DFT results

The band of the O-H stretch of weakly hydrogen-bonded OH bonded to Si (5 modes per cell) on α-quartz SiO2(10-10) with 7.6 vicinal silanols per nm² (cell area 1.3 nm²) was studied in rev-vdW-DF2, where its mean length of the stretching bonds equals 0.984 Å.